At the r²SCAN level, HfMnSrN3 (P2_1/m, No. 11) shows an electron effective mass at 10° from [101] of 0.72 mₑ, an electron effective mass at 16° from [10−1] of 2.0 mₑ and a me* along b of 3.1 mₑ.